Calculated properties

Compound	Case	Theory	Remark	Result
O vacancy occupied by a single H atom in a-InGaZnO$_4$	mean over 3 sites with 2 In + 1 Ga + 1 Zn around the site	HSE06	a learned potential made the glass; not checked against measurements	reaction energy (eV/H) for vacancy filling from gaseous H$_2$, empty q = 0, filled q = +1, Fermi level pinned at the CBM, negative = favorable -0.40 eV; reaction energy (eV/H) for vacancy filling from gaseous H$_2$, empty q = +2, filled q = +1, Fermi level pinned at the CBM, negative = favorable -0.58 eV
V_OH defect (one H inside an O vacancy) in a-In-Ga-Zn-O with In:Ga:Zn = 1:1:4	mean over 3 sites with 1 In + 3 Zn around the site	HSE06	a learned potential made the glass; not checked against measurements	reaction energy (eV/H) for vacancy filling from gaseous H$_2$, empty q = 0, filled q = +1, Fermi level pinned at the CBM, negative = favorable -0.30 eV; reaction energy (eV/H) for vacancy filling from gaseous H$_2$, empty q = +2, filled q = +1, Fermi level pinned at the CBM, negative = favorable -0.95 eV
H-occupied O vacancy in amorphous In-Zn oxide with In:Zn = 1:5	mean over sites	HISS	a learned potential made the glass; not checked against measurements	reaction energy (eV/H) for vacancy filling from gaseous H$_2$, empty q = 0, filled q = +1, Fermi level pinned at the CBM, negative = favorable -0.61 eV; reaction energy (eV/H) for vacancy filling from gaseous H$_2$, empty q = +2, filled q = +1, Fermi level pinned at the CBM, negative = favorable -0.94 eV
O vacancy with two H inside, in amorphous InGaZnO (cation ratio In:Ga:Zn = 1:1:2)	mean over sites	HSE06	a learned potential made the glass; not checked against measurements	reaction energy (eV/H) for vacancy filling from gaseous H$_2$, empty q = 0, filled q = 0, Fermi level pinned at the CBM, negative = favorable 0.15 eV; reaction energy (eV/H) for vacancy filling from gaseous H$_2$, empty q = +2, filled q = 0, Fermi level pinned at the CBM, negative = favorable -0.16 eV